| compound | case | method | remark | result |
|---|---|---|---|---|
| fluorinated monoclinic ZrO2(-111), with 18.0 F per nm² | ligand transfer F* + Ga(CH3)3 → CH3* + GaF(CH3)2, which hands CH3 to a top Zr atom (originally bonded to 5 F and 3 O), 1.33 nm² cell | transition-state theory on RPBE//r²SCAN+rVV10 | r2SCAN+rVV10 missed its lab check on barriers; a lower path may exist; the starting site has a lower form; the surface is metastable, as it has a lower form | log10 of the rate of crossing the barrier in s⁻¹ (from the gas at 1 Torr, per free site, 150 °C) -15.2; log10 of the rate of crossing the barrier in s⁻¹ (from the gas at 1 Torr, per free site, 250 °C) -12.4; log10 of the rate of crossing the barrier in s⁻¹ (from the gas at 1 Torr, per free site, 350 °C) -10.5 |
| AlN(10-10), with one NH2 on each top Al and one H on each top N | reaction N-H* + SiCl4 → N-SiCl3* + HCl (first ligand exchange), 0.93 nm² cell | transition-state theory on r²SCAN+rVV10 | this method missed its lab check on barriers; the products lie above the transition state; the saddle may be that of another motion | log10 of the rate of crossing the barrier in s⁻¹ (from the gas at 1 Torr, per free site, 200 °C) 3.8; log10 of the rate of crossing the barrier in s⁻¹ (from the gas at 1 Torr, per free site, 300 °C) 3.0; log10 of the rate of crossing the barrier in s⁻¹ (from the gas at 1 Torr, per free site, 400 °C) 2.6; log10 of the rate constant of crossing the barrier in s⁻¹ (from the adsorbed state, 100 °C) 5.7; log10 of the rate constant of crossing the barrier in s⁻¹ (from the adsorbed state, 200 °C) 7.2; log10 of the rate constant of crossing the barrier in s⁻¹ (from the adsorbed state, 300 °C) 8.1 |
| β-Si3N4(0001) with 6.0 NH2 and 6.0 NH per nm² | reaction N-Zr(C5H5)(NH2)(NMe2)* + NH3 → N-Zr(C5H5)(NH2)2* + HNMe2 (co-reactant's ligand exchange; following N-H* + ZrCp(NMe2)3 → N-Zr(C5H5)(NMe2)2* + HNMe2 and then N-Zr(C5H5)(NMe2)2* + NH3 → N-Zr(C5H5)(NH2)(NMe2)* + HNMe2; the grafted Zr is bonded to one NH of the surface), 1.50 nm² cell | transition-state theory on HSE06-D3(BJ)//r²SCAN+rVV10 | r2SCAN+rVV10 missed its lab check on barriers | log10 of the rate of crossing the barrier in s⁻¹ (from the gas at 1 Torr, per free site, 100 °C) -5.4; log10 of the rate of crossing the barrier in s⁻¹ (from the gas at 1 Torr, per free site, 200 °C) -3.7; log10 of the rate of crossing the barrier in s⁻¹ (from the gas at 1 Torr, per free site, 300 °C) -2.5; log10 of the rate of crossing the barrier in s⁻¹ (from the gas at 1 Torr, per free site, 400 °C) -1.7; log10 of the rate constant of crossing the barrier in s⁻¹ (from the adsorbed state, 100 °C) -0.1; log10 of the rate constant of crossing the barrier in s⁻¹ (from the adsorbed state, 200 °C) 2.6 |
| Si(110), with one F on each top Si atom | etch step F2(g) → F (on a further Si) + F (on the site's neighbour Si), with the surface's Si-Si parted (the first reaction of F2 near the Si-Si chain bond of (*Si)(*SiF)2SiF), 1.25 nm² cell | transition-state theory on HSE06-D3(BJ)//r²SCAN+rVV10 | r2SCAN+rVV10 missed its lab check on barriers; a lower path may exist; another bond may react more easily | log10 of the rate of crossing the barrier in s⁻¹ (from the gas at 1 Torr, per free site, 25 °C) -1.3; log10 of the rate of crossing the barrier in s⁻¹ (from the gas at 1 Torr, per free site, 250 °C) 0.8; log10 of the rate of crossing the barrier in s⁻¹ (from the gas at 1 Torr, per free site, 600 °C) 2.2 |
| InP(110) surface, no adsorbates or surface termination groups | reaction N2H4 → NHNH2* + H* (dissociative adsorption), slab model with a 1.47 nm² lateral cell | transition-state theory on HSE06-D3(BJ)//r²SCAN+rVV10 | r2SCAN+rVV10 missed its lab check on barriers | log10 of the rate of crossing the barrier in s⁻¹ (from the gas at 1 Torr, per free site, 400 °C) -0.6; log10 of the rate constant of crossing the barrier in s⁻¹ (from the adsorbed state, 100 °C) -8.2; log10 of the rate constant of crossing the barrier in s⁻¹ (from the adsorbed state, 200 °C) -4.0; log10 of the rate constant of crossing the barrier in s⁻¹ (from the adsorbed state, 300 °C) -1.2; log10 of the rate constant of crossing the barrier in s⁻¹ (from the adsorbed state, 400 °C) 0.7 |
| 4H-SiC(0001) surface with each topmost Si atom terminated by one H atom | etch step (*C)3Si• + CH2F2(g) → (*C)3SiF + CH2F(g) (the dangling bond taking F from CH2F2), simulation box with 0.98 nm² in-plane area | transition-state theory on r²SCAN+rVV10 | this method missed its lab check on barriers; on the hexagonally stacked one of this polytype's two terraces; semilocal DFT tends to lower or remove radicals' barriers | log10 of the rate of crossing the barrier in s⁻¹ (from the gas at 1 Torr, per free site, 25 °C) -8.0; log10 of the rate of crossing the barrier in s⁻¹ (from the gas at 1 Torr, per free site, 250 °C) -3.2; log10 of the rate of crossing the barrier in s⁻¹ (from the gas at 1 Torr, per free site, 600 °C) -0.4; log10 of the rate constant of crossing the barrier in s⁻¹ (from the adsorbed state, 25 °C) 0.1 |
| bare InAs(111)B-(2×2) | reaction GaCl3(g) → GaCl2* + Cl* (dissociative adsorption) at two atoms of one trimer (bare As and bare As), slab model with a 1.92 nm² lateral cell | transition-state theory on HSE06-D3(BJ)//r²SCAN+rVV10 | r2SCAN+rVV10 missed its lab check on barriers | log10 of the rate of crossing the barrier in s⁻¹ (from the gas at 1 Torr, per free site, 400 °C) -0.5; log10 of the rate of crossing the barrier in s⁻¹ (from the gas at 1 Torr, per free site, 550 °C) 0.0; log10 of the rate of crossing the barrier in s⁻¹ (from the gas at 1 Torr, per free site, 700 °C) 0.3; log10 of the rate constant of crossing the barrier in s⁻¹ (from the adsorbed state, 400 °C) 1.8; log10 of the rate constant of crossing the barrier in s⁻¹ (from the adsorbed state, 550 °C) 3.8; log10 of the rate constant of crossing the barrier in s⁻¹ (from the adsorbed state, 700 °C) 5.2 |
| hydroxylated hexagonal La2O3(0001) (10.0 OH nm⁻²) | reaction OH* + N2H4 → NHNH2* + H2O (surface group's replacement), slab model with a 1.20 nm² lateral cell | transition-state theory on ωB97M-V//r²SCAN+rVV10 | not checked against measurements; the barrier may be largely the molecule's release from another site; the products lie above the transition state; the saddle may be that of another motion | log10 of the rate of crossing the barrier in s⁻¹ (from the gas at 1 Torr, per free site, 100 °C) -5.9; log10 of the rate of crossing the barrier in s⁻¹ (from the gas at 1 Torr, per free site, 200 °C) -4.5; log10 of the rate of crossing the barrier in s⁻¹ (from the gas at 1 Torr, per free site, 300 °C) -3.5; log10 of the rate of crossing the barrier in s⁻¹ (from the gas at 1 Torr, per free site, 400 °C) -2.8; log10 of the rate constant of crossing the barrier in s⁻¹ (from the adsorbed state, 100 °C) -4.7; log10 of the rate constant of crossing the barrier in s⁻¹ (from the adsorbed state, 200 °C) -1.1 |
| OH-terminated α-cristobalite SiO2(101), 4.9 single SiOH/nm² | reaction O-Ni(acac)* + N2H4 → O-Ni(NHNH2)* + Hacac (co-reactant's ligand exchange; following O-H* + Ni(acac)2 → O-Ni(acac)* + Hacac; the grafted Ni is bonded to one O and one OH of the surface), slab model with a 1.63 nm² lateral cell | transition-state theory on HSE06-D3(BJ)//r²SCAN+rVV10 | r2SCAN+rVV10 missed its lab check on barriers; a spin crossing wasn't calculated; the products lie above the transition state | log10 of the rate of crossing the barrier in s⁻¹ (from the gas at 1 Torr, per free site, 100 °C) -2.4; log10 of the rate of crossing the barrier in s⁻¹ (from the gas at 1 Torr, per free site, 200 °C) -1.8; log10 of the rate of crossing the barrier in s⁻¹ (from the gas at 1 Torr, per free site, 300 °C) -1.3; log10 of the rate of crossing the barrier in s⁻¹ (from the gas at 1 Torr, per free site, 400 °C) -1.0; log10 of the rate constant of crossing the barrier in s⁻¹ (from the adsorbed state, 100 °C) -0.6; log10 of the rate constant of crossing the barrier in s⁻¹ (from the adsorbed state, 200 °C) 2.3 |
| adsorbate-free rutile GeO2(110) | etch step *Ge + *OH + HCl(g) → *Ge-Cl + H2O(g) (HCl turning OH into H2O; once the site has reacted with 1 HCl), simulation box with 1.07 nm² in-plane area | transition-state theory on RPBE//r²SCAN+rVV10 | not checked against measurements; sensitive to the slab's thickness; the products lie above the transition state | log10 of the rate of crossing the barrier in s⁻¹ (from the gas at 1 Torr, per free site, 600 °C) 0.6 |
| otherwise H-covered diamond(110) | reaction C2H4(g) → C2H4* (addition to dangling bonds; one C atom bonds to each site) at two top atoms that face each other across a trough (bare C and bare C), 1.07 nm² cell | transition-state theory on ωB97M-V//r²SCAN+rVV10 | r2SCAN+rVV10 missed its lab check on barriers | log10 of the rate of crossing the barrier in s⁻¹ (from the gas at 1 Torr, per free site, 700 °C) 0.4; log10 of the rate of crossing the barrier in s⁻¹ (from the gas at 1 Torr, per free site, 900 °C) 0.8; log10 of the rate of crossing the barrier in s⁻¹ (from the gas at 1 Torr, per free site, 1100 °C) 1.1 |
| H-covered Si0.5Ge0.5(100) surface (2×1, 1 H on each dimer atom) | etch step (*Ge)(*Si)Ge(OH)2 + H2O(g) → (*Ge)Ge(OH)3 + *SiH (H2O breaking the Ge-Si back bond; once the site has reacted with 1 H2O), at the Ge initially bonded to O at 1.79 and 1.80 Å, Si at 2.40 Å and Ge at 2.44 Å, breaking its 2.40 Å bond, 1.22 nm² cell | transition-state theory on HSE06-D3(BJ)//r²SCAN+rVV10 | r2SCAN+rVV10 missed its lab check on barriers; one random arrangement of the alloy | log10 of the rate of crossing the barrier in s⁻¹ (from the gas at 1 Torr, per free site, 25 °C) -19.9; log10 of the rate of crossing the barrier in s⁻¹ (from the gas at 1 Torr, per free site, 250 °C) -10.5; log10 of the rate of crossing the barrier in s⁻¹ (from the gas at 1 Torr, per free site, 600 °C) -5.5; log10 of the rate constant of crossing the barrier in s⁻¹ (from the adsorbed state, 25 °C) -16.3; log10 of the rate constant of crossing the barrier in s⁻¹ (from the adsorbed state, 250 °C) -4.1; log10 of the rate constant of crossing the barrier in s⁻¹ (from the adsorbed state, 600 °C) 2.4 |
| clean InN(0001)-(2×2) surface with In adatoms | reaction HCl(g) → Cl* + H* (dissociative adsorption; Cl goes to the In adatom and H to the In rest atom) at an adatom and the nearest rest atom (bare In and bare In), slab model with a 1.30 nm² lateral cell | transition-state theory on RPBE//r²SCAN+rVV10 | r2SCAN+rVV10 missed its lab check on barriers; a barrierless path may exist; its electronic state is in doubt; the path was followed in a higher electronic state | log10 of the rate of crossing the barrier in s⁻¹ (from the gas at 1 Torr, per free site, 400 °C) 1.9; log10 of the rate of crossing the barrier in s⁻¹ (from the gas at 1 Torr, per free site, 550 °C) 2.2; log10 of the rate of crossing the barrier in s⁻¹ (from the gas at 1 Torr, per free site, 700 °C) 2.3 |
| otherwise hydrogen-terminated Ge(001) 2x1 surface | reaction P(SiH3)3(g) → P(SiH3)2* + SiH3* (dissociative adsorption) at the two atoms of one dimer (bare Ge and bare Ge), slab model with a 2.56 nm² lateral cell | transition-state theory on HSE06-D3(BJ)//r²SCAN+rVV10 with a ωB97M-V cluster correction | r2SCAN+rVV10 missed its lab check on barriers | log10 of the rate of crossing the barrier in s⁻¹ (from the gas at 1 Torr, per free site, 500 °C) 4.5; log10 of the rate constant of crossing the barrier in s⁻¹ (from the adsorbed state, 300 °C) 5.8; log10 of the rate constant of crossing the barrier in s⁻¹ (from the adsorbed state, 400 °C) 6.8; log10 of the rate constant of crossing the barrier in s⁻¹ (from the adsorbed state, 500 °C) 7.6 |
| uncovered MgO (100) crystal face | etch step NF3(g) → F (on 1 Mg) + NF2 (on 3 Mg and 1 O), with the surface's O-Mg and Mg-O parted (NF3 breaking its N-F bond), simulation box with 1.41 nm² in-plane area | transition-state theory on r²SCAN+rVV10 | not checked against measurements | log10 of the rate of crossing the barrier in s⁻¹ (from the gas at 1 Torr, per free site, 25 °C) -9.6; log10 of the rate of crossing the barrier in s⁻¹ (from the gas at 1 Torr, per free site, 250 °C) -4.5; log10 of the rate of crossing the barrier in s⁻¹ (from the gas at 1 Torr, per free site, 600 °C) -1.6; log10 of the rate constant of crossing the barrier in s⁻¹ (from the adsorbed state, 25 °C) -3.6; log10 of the rate constant of crossing the barrier in s⁻¹ (from the adsorbed state, 250 °C) 3.5; log10 of the rate constant of crossing the barrier in s⁻¹ (from the adsorbed state, 600 °C) 7.3 |
| adsorbate-free Al(111) | reaction SiCl4 → SiCl3* + Cl* (dissociative adsorption), slab model with a 1.10 nm² lateral cell | transition-state theory on r²SCAN+rVV10 | this method missed its lab check on barriers | log10 of the rate of crossing the barrier in s⁻¹ (from the gas at 1 Torr, per free site, 100 °C) -6.2; log10 of the rate of crossing the barrier in s⁻¹ (from the gas at 1 Torr, per free site, 200 °C) -4.4; log10 of the rate of crossing the barrier in s⁻¹ (from the gas at 1 Torr, per free site, 300 °C) -3.2; log10 of the rate of crossing the barrier in s⁻¹ (from the gas at 1 Torr, per free site, 400 °C) -2.4; log10 of the rate constant of crossing the barrier in s⁻¹ (from the adsorbed state, 100 °C) 0.6; log10 of the rate constant of crossing the barrier in s⁻¹ (from the adsorbed state, 200 °C) 3.2 |